Compound & Case & Theory & Remark & ¹⁷O C_Q [MHz] & Asymmetry parameter η of the electric field gradient tensor \\
\hline
non-crystalline InGaZnO$_{4}$ & O atom (bonded to 2 Ga and 1 Zn; 3.92 Å from the defect) at interstitial H (charge -1; as a hydroxyl; nearest metals Ga at 2.2 Å, Zn at 2.4 Å, Ga at 2.4 Å, In at 2.9 Å and Ga at 3.0 Å) & r2SCAN & such values missed their lab check; a learned potential made the glass; metals trap two of the electrons, and in HSE06 such forms are almost never as stable as charge +1; includes a lasting rearrangement of the glass & 5.43 & 0.23 \\